DFT results

| compound | functional | remark | result |
|---|---|---|---|
| glassy GeTeSe (atomic ratio Ge:Te:Se = 33:14:53) | r2SCAN+rVV10 | a learned potential made the glass | harmonic specific heat at 100 K 0.206 J g⁻¹ K⁻¹; harmonic specific heat at 150 K 0.246 J g⁻¹ K⁻¹; harmonic specific heat at 200 K 0.265 J g⁻¹ K⁻¹; harmonic specific heat at 250 K 0.276 J g⁻¹ K⁻¹; harmonic specific heat at 300 K 0.282 J g⁻¹ K⁻¹; harmonic specific heat at 400 K 0.289 J g⁻¹ K⁻¹ |
| glassy GeSbTeSe (atomic ratio Ge:Sb:Te:Se = 8:27:8:57) | r2SCAN+rVV10 | a learned potential made the glass | harmonic specific heat at 100 K 0.199 J g⁻¹ K⁻¹; harmonic specific heat at 150 K 0.230 J g⁻¹ K⁻¹; harmonic specific heat at 200 K 0.244 J g⁻¹ K⁻¹; harmonic specific heat at 250 K 0.251 J g⁻¹ K⁻¹; harmonic specific heat at 300 K 0.255 J g⁻¹ K⁻¹; harmonic specific heat at 400 K 0.260 J g⁻¹ K⁻¹ |
| glassy Nb–Ti–O (20.4 at.% Nb, 9.6 at.% Ti and 70.1 at.% O) | r2SCAN+rVV10 | a learned potential made the glass | harmonic specific heat at 100 K 0.211 J g⁻¹ K⁻¹; harmonic specific heat at 150 K 0.326 J g⁻¹ K⁻¹; harmonic specific heat at 200 K 0.414 J g⁻¹ K⁻¹; harmonic specific heat at 250 K 0.480 J g⁻¹ K⁻¹; harmonic specific heat at 300 K 0.530 J g⁻¹ K⁻¹; harmonic specific heat at 400 K 0.595 J g⁻¹ K⁻¹ |
| amorphous La64Mg29Si7 oxide | r2SCAN+rVV10 | a learned potential made the glass | harmonic specific heat at 100 K 0.189 J g⁻¹ K⁻¹; harmonic specific heat at 150 K 0.273 J g⁻¹ K⁻¹; harmonic specific heat at 200 K 0.332 J g⁻¹ K⁻¹; harmonic specific heat at 250 K 0.372 J g⁻¹ K⁻¹; harmonic specific heat at 300 K 0.401 J g⁻¹ K⁻¹; harmonic specific heat at 400 K 0.435 J g⁻¹ K⁻¹ |
| glassy Si–Al–Mg–Sr–O–N (18.6 at.% Si, 10.2 at.% Al, 10.2 at.% Mg, 5.3 at.% Sr, 31.2 at.% O and 24.5 at.% N) | r2SCAN+rVV10 | a learned potential made the glass | harmonic specific heat at 100 K 0.226 J g⁻¹ K⁻¹; harmonic specific heat at 150 K 0.372 J g⁻¹ K⁻¹; harmonic specific heat at 200 K 0.497 J g⁻¹ K⁻¹; harmonic specific heat at 250 K 0.600 J g⁻¹ K⁻¹; harmonic specific heat at 300 K 0.683 J g⁻¹ K⁻¹; harmonic specific heat at 400 K 0.800 J g⁻¹ K⁻¹ |
| glassy B:H (56 at.% B and 44 at.% H, density 1.771 g/cm³) | r2SCAN+rVV10 | a learned potential made the glass; the glass is under strong stress | harmonic specific heat at 100 K 0.198 J g⁻¹ K⁻¹; harmonic specific heat at 150 K 0.415 J g⁻¹ K⁻¹; harmonic specific heat at 200 K 0.707 J g⁻¹ K⁻¹; harmonic specific heat at 250 K 1.03 J g⁻¹ K⁻¹; harmonic specific heat at 300 K 1.34 J g⁻¹ K⁻¹; harmonic specific heat at 400 K 1.87 J g⁻¹ K⁻¹ |
| amorphous Ge19Se47S22Te12 | r2SCAN+rVV10 | a learned potential made the glass | harmonic specific heat at 500 K 0.331 J g⁻¹ K⁻¹; harmonic specific heat at 600 K 0.334 J g⁻¹ K⁻¹ |
| glassy GeSb4Te7 | r2SCAN+rVV10 | a learned potential made the glass | harmonic specific heat at 500 K 0.204 J g⁻¹ K⁻¹; harmonic specific heat at 600 K 0.205 J g⁻¹ K⁻¹ |
| glassy GeTeSe (atomic ratio Ge:Te:Se = 28:17:55) | r2SCAN+rVV10 | a learned potential made the glass | harmonic specific heat at 100 K 0.203 J g⁻¹ K⁻¹; harmonic specific heat at 150 K 0.241 J g⁻¹ K⁻¹; harmonic specific heat at 200 K 0.260 J g⁻¹ K⁻¹; harmonic specific heat at 250 K 0.271 J g⁻¹ K⁻¹; harmonic specific heat at 300 K 0.277 J g⁻¹ K⁻¹; harmonic specific heat at 400 K 0.283 J g⁻¹ K⁻¹ |
| glassy SiC:H (36 at.% Si, 52 at.% C and 12 at.% H, density 2.365 g/cm³) | r2SCAN+rVV10 | a learned potential made the glass | harmonic specific heat at 100 K 0.170 J g⁻¹ K⁻¹; harmonic specific heat at 150 K 0.346 J g⁻¹ K⁻¹; harmonic specific heat at 200 K 0.518 J g⁻¹ K⁻¹; harmonic specific heat at 250 K 0.671 J g⁻¹ K⁻¹; harmonic specific heat at 300 K 0.800 J g⁻¹ K⁻¹; harmonic specific heat at 400 K 0.992 J g⁻¹ K⁻¹ |
| amorphous Si62B38 oxynitride with 30% N | r2SCAN+rVV10 | a learned potential made the glass; the cells have voids | harmonic specific heat at 500 K 1.05 J g⁻¹ K⁻¹; harmonic specific heat at 600 K 1.13 J g⁻¹ K⁻¹ |
| amorphous Co63Ti14Ta12B11 | r²SCAN | a learned potential made the glass | harmonic specific heat at 500 K 0.358 J g⁻¹ K⁻¹; harmonic specific heat at 600 K 0.362 J g⁻¹ K⁻¹ |
| amorphous Ge45Te55 | r2SCAN+rVV10 | a learned potential made the glass | harmonic specific heat at 500 K 0.240 J g⁻¹ K⁻¹; harmonic specific heat at 600 K 0.241 J g⁻¹ K⁻¹ |
| amorphous C80H15B5 at 1.950 g/cm³ | r2SCAN+rVV10 | a learned potential made the glass | harmonic specific heat at 100 K 0.173 J g⁻¹ K⁻¹; harmonic specific heat at 150 K 0.333 J g⁻¹ K⁻¹; harmonic specific heat at 200 K 0.509 J g⁻¹ K⁻¹; harmonic specific heat at 250 K 0.687 J g⁻¹ K⁻¹; harmonic specific heat at 300 K 0.859 J g⁻¹ K⁻¹; harmonic specific heat at 400 K 1.17 J g⁻¹ K⁻¹ |
| glassy Zn–Sn–In–W–O (17.7 at.% Zn, 8.9 at.% Sn, 6.6 at.% In, 5.4 at.% W and 61.5 at.% O) | r2SCAN+rVV10 | a learned potential made the glass | harmonic specific heat at 500 K 0.454 J g⁻¹ K⁻¹; harmonic specific heat at 600 K 0.468 J g⁻¹ K⁻¹ |
| glassy GeTe (atomic ratio Ge:Te = 13:87) | r2SCAN+rVV10 | a learned potential made the glass | harmonic specific heat at 100 K 0.172 J g⁻¹ K⁻¹; harmonic specific heat at 150 K 0.189 J g⁻¹ K⁻¹; harmonic specific heat at 200 K 0.196 J g⁻¹ K⁻¹; harmonic specific heat at 250 K 0.200 J g⁻¹ K⁻¹; harmonic specific heat at 300 K 0.202 J g⁻¹ K⁻¹; harmonic specific heat at 400 K 0.204 J g⁻¹ K⁻¹ |